Calculated properties

tetragonal F5PdRb3 [P4/mbm] was studied in r²SCAN, where its Pd–F nearest-neighbor distance equals 1.96 Å and its Rb–F nearest-neighbor distance equals 2.74 Å.
Within r²SCAN, trigonal BaSiSnSrZn2 [P3m1] is found to have a Zn–Si nearest-neighbor distance of 2.59 Å, a Zn–Sn nearest-neighbor distance of 2.59 Å, a Sr–Zn nearest-neighbor distance of 3.37 Å and a Ba–Si nearest-neighbor distance of 3.51 Å.
TmVO4 [I41/a] was studied in r²SCAN, where its V–O nearest-neighbor distance equals 1.72 Å and its Tm–O nearest-neighbor distance equals 2.30 Å.
Cd3InCr8S16 [R3m] was studied in r²SCAN, where its Cr–S nearest-neighbor distance equals 2.41 Å, its Cd–S nearest-neighbor distance equals 2.49 Å and its In–S nearest-neighbor distance equals 2.49 Å.
monoclinic Co2Pt [Cm] was studied in r²SCAN, where its NN Co–Co separation equals 2.52 Å and its Co–Pt nearest-neighbor distance equals 2.54 Å.
Within r²SCAN, Ta3Sb [P4/mmm] is found to have a NN Ta–Ta separation of 2.90 Å and a Ta–Sb nearest-neighbor distance of 2.93 Å.
tetragonal Mg3Pd4Sn [I4/mmm] was studied in r²SCAN, where its Mg–Pd nearest-neighbor distance equals 2.76 Å and its Pd–Sn nearest-neighbor distance equals 2.76 Å.
triclinic C26H31N3O6 [P1] was studied in r2SCAN+rVV10, where its H–N nearest-neighbor distance equals 1.01 Å, its C–H nearest-neighbor distance equals 1.08 Å, its C–O nearest-neighbor distance equals 1.21 Å, its NN N–N separation equals 1.36 Å, its C–N nearest-neighbor distance equals 1.37 Å and its NN C–C separation equals 1.39 Å.
triclinic CrF4O2 [P-1] was studied in r2SCAN+rVV10, where its NN O–O separation equals 1.19 Å and its Cr–F nearest-neighbor distance equals 1.75 Å.
tetragonal AgCa6In2 [P42/mnm] was studied in r²SCAN, where its Ca–Ag nearest-neighbor distance equals 3.11 Å and its Ca–In nearest-neighbor distance equals 3.30 Å.
BiAl2Te4 [P4/nnc] was studied in r2SCAN+rVV10, where its Al–Te nearest-neighbor distance equals 2.63 Å and its NN Bi–Bi separation equals 3.16 Å.
Within r²SCAN, BaPbOsO6 [P312] is found to have an Os–O nearest-neighbor distance of 1.87 Å, a Pb–O nearest-neighbor distance of 2.34 Å and a Ba–O nearest-neighbor distance of 2.69 Å.
monoclinic AmFe4Gd3O12 [Pm] was studied in r2SCAN+U, where its Fe–O nearest-neighbor distance equals 2.00 Å, its Gd–O nearest-neighbor distance equals 2.28 Å and its Am–O nearest-neighbor distance equals 2.31 Å.
Within r²SCAN, orthorhombic SiV12Zn3 [Pmmm] is found to have a NN V–V separation of 2.32 Å, a V–Si nearest-neighbor distance of 2.60 Å and a V–Zn nearest-neighbor distance of 2.64 Å.
cubic H6Sc2W [Fm-3m] was studied in r²SCAN, where its W–H nearest-neighbor distance equals 1.80 Å and its Sc–H nearest-neighbor distance equals 2.41 Å.
tetragonal Al4La2Pt3Zn [P-4m2] was studied in r²SCAN, where its Pt–Al nearest-neighbor distance equals 2.51 Å, its Zn–Al nearest-neighbor distance equals 2.56 Å and its La–Al nearest-neighbor distance equals 3.31 Å.